Crystal & Symmetry & Case & Functional & Remark & Result \\
\hline
orthorhombic ordered W0.5Mo0.5N & #58 & - & PBEsol & - & near-Fermi-level density of states (DOS, window half-width ≈ 0.2 eV) 0.413 states/eV per atom \\
orthorhombic TaW2Mo & #35 & - & PBEsol & - & near-Fermi-level density of states (DOS, window half-width ≈ 0.2 eV) 0.388 states/eV per atom; Fermi-surface average of v_F 7.375 10⁵ m/s; VRH shear modulus G 128.3 GPa; Hill-averaged Young's modulus 334.5 GPa; ν (Hill average) 0.304; polycrystalline longitudinal elastic wave velocity v_l 5.221 km s⁻¹ \\
(11-20)-oriented hexagonal YAuGe surface & #186 & slab thickness = 8.8 Å & r2SCAN+rVV10 & doubtful & near-Fermi-level density of states (DOS, window half-width ≈ 0.2 eV) 0.240 states/eV per atom \\
4Hb-tantalum diselenide & #194 & nanosheet, number of layers: 2 & LDA & - & near-Fermi-level density of states (DOS, window half-width ≈ 0.2 eV) 0.675 states/eV per atom \\